Calculated properties

| formula | space group | system | method | result |
|---|---|---|---|---|
| BiLuO2I2 | No. 99 | - | optB88-vdW | calculated smallest direct gap 2.092 eV |
| AgLaOS | No. 67 | at the lattice parameters of LaAuOS | r2SCAN | mean distance to the nearest neighbour 2.388 Å; mean distance from the Ag site to its 2 nearest neighbours 2.392 Å |
| RuPt | Pm-3m | - | r²SCAN+SOC | density of states within about 0.2 eV of the Fermi level 1.482 states/eV per atom; mean Fermi velocity 3.567 10⁵ m/s |
| Fe3Ge | No. 221 | - | PBEsol+DMFT | largest lasting moment of a d shell in the paramagnet 1.747 μB; largest instantaneous moment of a d shell 2.305 μB; mass enhancement of the quasiparticles 4.663 |